We ran HISS on Cr3Si-type Nb3Si and found that its N(E) within ~0.4 eV of EF is 0.861 states/eV per atom.

We ran PBEsol on a neutral N vacancy (site 3 of 3) in ZrNb5N6 (space group P-6m2) (48-atom cell) and found that its N(E) within ~0.4 eV of EF is 0.320 states/eV per atom.

When ordered Ta0.5Nb0.5Zn3 (space group #123) is calculated with PBEsol, the N(E) within ~0.4 eV of EF is 0.343 states/eV per atom.

We ran r²SCAN on a P_{N} center (next to 3 Hf and 3 Zr) in C3 Hf3 N1 Zr1 (space group #8) (1 out of 6) and found that its N(E) within ~0.4 eV of EF is 0.152 states/eV per atom.

When Ag substituting for Cu in Pd5CuIn2 (space group Pbam) (1 in 4) is calculated with PBEsol, the N(E) within ~0.4 eV of EF is 0.450 states/eV per atom.

When a V_{Mn}^0 center in Cr1 Mg2 Mn3 S8 (space group #166) (supercell of 28 atoms) is calculated with HSE06, the N(E) within ~0.4 eV of EF is 0.170 states/eV per atom, the near-EF spin polarization is 92.78 %, the total magnetic moment per cell is 23 μ_B and the largest on-site spin moment is 3.789 μ_B.

When a C_{N} center in Mg1 N2 Ta1 (space group #141) (1 out of 16) is calculated with MS-B86bl, the N(E) within ~0.4 eV of EF is 0.212 states/eV per atom.

We ran HSE06 on ZrCo3Si2 (space group P6/mmm) and found that its N(E) within ~0.4 eV of EF is 0.322 states/eV per atom.

When a V_{Na}^0 center (8-fold site) in Ba6 N1 Na16 (space group #229) (supercell of 46 atoms) is calculated with PBEsol, the N(E) within ~0.4 eV of EF is 0.827 states/eV per atom.

We ran HSEsol on Ba2Nb5O9 (space group P4/mmm) and found that its N(E) within ~0.4 eV of EF is 0.119 states/eV per atom.

When Pd substituting for Pt (next to 6 Bi) in Pt2Bi3Te (space group P-3) (1 in 12) is calculated with r²SCAN (remark: doubtful), the N(E) within ~0.4 eV of EF is 0.437 states/eV per atom.

When a V_{Ru}^0 center in Ni1 Ru2 Y3 (space group #123) (supercell of 24 atoms) is calculated with HISS, the N(E) within ~0.4 eV of EF is 0.356 states/eV per atom.